Calculated properties

amorphous W76La24 by r2SCAN meta-GGA (remark: a learned potential made the glass; the alloy has partly unmixed; this method failed its lab check) => total thermal conductivity at 100 K 1.90 W/(m K), total thermal conductivity at 150 K 2.73 W/(m K), total thermal conductivity at 200 K 3.56 W/(m K), total thermal conductivity at 250 K 4.39 W/(m K), total thermal conductivity at 400 K 6.90 W/(m K), total thermal conductivity at 500 K 8.59 W/(m K)
Ta₀.₆₅Ni₀.₃₅ glass by r2SCAN meta-GGA (remark: a learned potential made the glass; this method failed its lab check) => total thermal conductivity at 600 K 9.99 W/(m K)
W₀.₅₉Mo₀.₃₁B₀.₁ glass by r2SCAN meta-GGA (remark: a learned potential made the glass; some cells are partly ordered; this method failed its lab check) => total thermal conductivity at 100 K 2.22 W/(m K), total thermal conductivity at 150 K 3.16 W/(m K), total thermal conductivity at 200 K 4.06 W/(m K), total thermal conductivity at 250 K 4.97 W/(m K), total thermal conductivity at 400 K 7.73 W/(m K), total thermal conductivity at 500 K 9.64 W/(m K)
amorphous Mo44B40N10W6 by r2SCAN meta-GGA (remark: a learned potential made the glass; this method failed its lab check) => total thermal conductivity at 600 K 9.51 W/(m K)
Mo₀.₇₂B₀.₂₈ glass by r2SCAN meta-GGA (remark: a learned potential made the glass; this method failed its lab check) => total thermal conductivity at 600 K 11.6 W/(m K)
W₀.₅₉Cu₀.₂₉Al₀.₁₂ glass by r2SCAN meta-GGA (remark: a learned potential made the glass; some cells are partly ordered; this method failed its lab check) => total thermal conductivity at 600 K 9.30 W/(m K)